DFT results

[r2SCAN+U] MnSnF6 [R-3], (0001) surface, ending in half a plane of Mn over 3 F, from the bulk band edges: electron affinity χ = 5.3 eV
[HSE] Ba₇Fe(BO₃)₆(100) surface [P1̄], outermost layer B, subsurface O, from the bulk band edges: electron affinity χ = 4.3 eV